MACE-MPA-0 (machine-learned potential) gives the YNiSiN (100) surface (space group P4/nmm, tetragonal) (3.6 Å film) a specific surface energy of 1.44 J/m2. GGA-PBEsol predicts that a neutral Mg vacancy in MgCd2HgTe4 (space group P3m1) (32-atom cell) (remark: doubtful) has a net magnetic moment of the simulation cell (spin only) of 0.177 μB and a highest spin magnetic moment among all atomic sites of 0.021 μB.